First-principles data

crystal	space group	method	result
monoclinic TaPd3Au	No. 12	r2SCAN	electron occupation of the 5d subshell per tantalum atom 3.8; mean energy of the filled tantalum 5d states measured from the Fermi level -3.23 eV; electron occupation of the 4d subshell per palladium atom 9.2; mean energy of the filled palladium 4d states measured from the Fermi level -3.30 eV; electron occupation of the 5d subshell per gold atom 9.6; mean energy of the filled gold 5d states measured from the Fermi level -4.91 eV
monoclinic Sr3Pb2SnSe6	No. 12	r2SCAN+rVV10	electron occupation of the 6s subshell per lead atom 2.0; VBM-referenced center of mass of the occupied Pb 6s partial DOS -7.22 eV; electron occupation of the 6p subshell per lead atom 1.6; electron occupation of the 5s subshell per tin atom 1.9; VBM-referenced center of mass of the occupied Sn 5s partial DOS -5.32 eV; electron occupation of the 5p subshell per tin atom 1.6
Zr2Ti3Bi2	C2/m	r2SCAN	electron occupation of the 4d subshell per zirconium atom 3.2; mean energy of the filled zirconium 4d states measured from the Fermi level -1.59 eV; electron occupation of the 3d subshell per titanium atom 2.9; mean energy of the filled titanium 3d states measured from the Fermi level -1.29 eV; electron occupation of the 6s subshell per bismuth atom 1.6; mean energy of the filled bismuth 6s states measured from the Fermi level -11.80 eV
Ta2Cr4Zn3N3	C2/c	r2SCAN	electron occupation of the 2p subshell per nitrogen atom 4.2; mean energy of the filled nitrogen 2p states measured from the Fermi level -6.49 eV
tetragonal Ca3Cu	No. 123	r2SCAN	electron occupation of the 3d subshell per copper atom 9.9; mean energy of the filled copper 3d states measured from the Fermi level -2.79 eV
tetragonal LaPtPO	No. 129	r2SCAN	electron occupation of the 5d subshell per lanthanum atom 1.4; mean energy of the filled lanthanum 5d states measured from the Fermi level -4.27 eV; electron occupation of the 4f subshell per lanthanum atom 0.2; mean energy of the filled lanthanum 4f states measured from the Fermi level -3.46 eV; electron occupation of the 5d subshell per platinum atom 8.7; mean energy of the filled platinum 5d states measured from the Fermi level -4.39 eV
Pt7Ge2Sb	I4/mmm	r2SCAN	electron occupation of the 5s subshell per antimony atom 1.7; mean energy of the filled antimony 5s states measured from the Fermi level -10.13 eV; electron occupation of the 5p subshell per antimony atom 3.1; mean energy of the filled antimony 5p states measured from the Fermi level -5.64 eV
hexagonal CaRh2Zn3	No. 191	r2SCAN	electron occupation of the 4d subshell per rhodium atom 8.9; mean energy of the filled rhodium 4d states measured from the Fermi level -2.03 eV; electron occupation of the 3d subshell per zinc atom 10; mean energy of the filled zinc 3d states measured from the Fermi level -7.14 eV
monoclinic Mn3Ti5O16	No. 8	r2SCAN+U	electron occupation of the 3d subshell per manganese atom 4.8; VBM-referenced center of mass of the occupied Mn 3d partial DOS -3.71 eV; electron occupation of the 3d subshell per titanium atom 1.9; VBM-referenced center of mass of the occupied Ti 3d partial DOS -3.22 eV; electron occupation of the 2p subshell per oxygen atom 4.9; VBM-referenced center of mass of the occupied O 2p partial DOS -2.48 eV
tetragonal La2RhZn4Ga3	No. 115	r2SCAN	electron occupation of the 3d subshell per zinc atom 9.9; mean energy of the filled zinc 3d states measured from the Fermi level -7.39 eV; electron occupation of the 4s subshell per gallium atom 1.4; mean energy of the filled gallium 4s states measured from the Fermi level -6.54 eV; electron occupation of the 4p subshell per gallium atom 2.9; mean energy of the filled gallium 4p states measured from the Fermi level -2.44 eV
BaCaFeF7	P21/c	r2SCAN+U	electron occupation of the 5p subshell per barium atom 6.0; VBM-referenced center of mass of the occupied Ba 5p partial DOS -8.76 eV; electron occupation of the 3d subshell per iron atom 5.5; VBM-referenced center of mass of the occupied Fe 3d partial DOS -5.00 eV; electron occupation of the 2p subshell per fluorine atom 5.8; VBM-referenced center of mass of the occupied F 2p partial DOS -1.87 eV
tetragonal Cs3U2SCl10	No. 139	r2SCAN+U	electron occupation of the 5p subshell per cesium atom 6.0; VBM-referenced center of mass of the occupied Cs 5p partial DOS -7.76 eV; electron occupation of the 6d subshell per uranium atom 2.4; electron occupation of the 5f subshell per uranium atom 2.7; VBM-referenced center of mass of the occupied U 5f partial DOS -1.69 eV; electron occupation of the 3p subshell per sulfur atom 4.4